DFT results

We ran r2SCAN+rVV10 on RhSeF (#156) (for T = 600 K) and found that its cubic forces at classical thermal displacements percent of harmonic is 22, its four phonon percent of heat carrying phonons scattering is 9 and its tunnelling percent of conductivity is 1.
When calcium copper zinc arsenide (Ca2CuZn2As3) (#194) (for T = 300 K) is calculated with DFT-r2SCAN, the median speed (heat carriers along the best direction) is 2.0 km/s and the median lifetime (heat carriers along the best direction) is 8.8 ps.
We ran PBEsol on HSE06 bands + spin-orbit coupling on holes in Zn2TeSe (P-4m2) and found that its density of states mass of all valleys at 300 K is 0.38 m_e, its effective density of states at 300 K is 0.58 ×10¹⁹ per cm³, its modelled Seebeck coefficient at 1e18 per cm3 at 300 K is 360 μV/K, its modelled highest power factor at 300 K is 7.6 μW/(cm K²), its electronic permittivity is 6.90 and its static permittivity is 9.7.
When cadmium palladium oxide (CdPd3O4) (#223) is calculated with r2SCAN + spin-orbit coupling (remark: The undoped crystal's own electrons and holes change the coefficient by 10 μV/K or more up to 10²⁰ per cm³ at 300 K, up to 10²¹ at 600 K and up to 10²¹ at 900 K, and the second set's often at heavier doping and lower temperature too. Those values, of which some even have their sign reversed, hang on the overlap, and on giving electrons and holes the same relaxation time. r2SCAN can close a real gap), the undoped Seebeck coefficient with scattering by density of states (300 K) is 4 μV/K, the undoped Seebeck coefficient with scattering by density of states (600 K) is -43 μV/K and the undoped Seebeck coefficient with scattering by density of states (900 K) is -60 μV/K.
When holes in Au2S (Pn-3m) is calculated with HSE06 + spin-orbit coupling, the Seebeck coefficient at 900 K (doping 1e+18 per cm³) is 620 μV/K, the Seebeck coefficient at 900 K (doping 1e+19 per cm³) is 424 μV/K, the Seebeck coefficient at 900 K (doping 1e+20 per cm³) is 243 μV/K and the Seebeck coefficient at 900 K (doping 1e+21 per cm³) is 128 μV/K.
When Mn2(PO4)Cl (#33) is calculated with r2SCAN+U, the rms displacement at 298 K (Mn, a) is 0.095 Å, the rms displacement at 298 K (Mn, b) is 0.101 Å, the rms displacement at 298 K (Mn, c) is 0.101 Å, the rms displacement at 298 K (P, a) is 0.084 Å, the rms displacement at 298 K (P, b) is 0.084 Å and the rms displacement at 298 K (P, c) is 0.075 Å.
When Ag2ZnSiO4 (#82) is calculated with DFT-r2SCAN, the elastic constant (C11) is 146 GPa, the elastic constant (C12) is 123 GPa, the elastic constant (C13) is 106 GPa, the elastic constant (C33) is 124 GPa, the elastic constant (C44) is 9.7 GPa and the elastic constant (C66) is 29.7 GPa.
When BaPbGeO4 (#19) (for T = 600 K) is calculated with DFT-r2SCAN, the frequency below which heat is carried (50%) is 27 cm-1 and the frequency below which heat is carried (90%) is 137 cm-1.